{"compound": "cubic SrTiO3(100)/hexagonal MoS2(0001) interface", "method": "r2SCAN+rVV10", "work of separation [J/m²]": 0.51, "shortest distance across [Å]": 2.85, "interface dipole [eV]": 0.24}
{"compound": "hexagonal YGa2(11-20)/orthorhombic ZrTe5(010) interface", "method": "r2SCAN+rVV10", "work of separation [J/m²]": 0.76, "shortest distance across [Å]": 2.67, "contact potential [eV]": -0.31}
{"compound": "P-6m2 WN(10-12) on P4mm BaTiO3(100)", "method": "r2SCAN+rVV10", "remark": "this method failed a lab check: work of separation", "work of separation [J/m²]": 2.99}
{"compound": "pyrite-type PdAs2(100)/cubic HfPdSn(100) interface", "method": "r2SCAN+rVV10", "remark": "this method failed a lab check: work of separation", "work of separation [J/m²]": 2.11}
{"compound": "I-42m Cu2CdSnTe4(101) on Fm-3m ZrO2(111)", "method": "r2SCAN+rVV10", "work of separation [J/m²]": 0.58, "shortest distance across [Å]": 2.08, "interface dipole [eV]": 0.92}
{"compound": "P21/c LaTaO4(100) on Fm-3m KH(110)", "method": "r2SCAN+rVV10", "work of separation [J/m²]": 1.14, "shortest distance across [Å]": 2.32, "interface dipole [eV]": 0.87}
{"compound": "chalcopyrite CuAlTe2(103)/tetragonal CuGaTe2(103) interface, coincidence cell 2", "method": "r2SCAN+rVV10", "work of separation [J/m²]": 1.37, "shortest distance across [Å]": 2.56, "interface dipole [eV]": 0.31}
{"compound": "fcc Rh(110)/orthorhombic ZnSiN2(010) interface", "method": "r2SCAN+rVV10", "remark": "this method failed a lab check: work of separation", "work of separation [J/m²]": 2.57}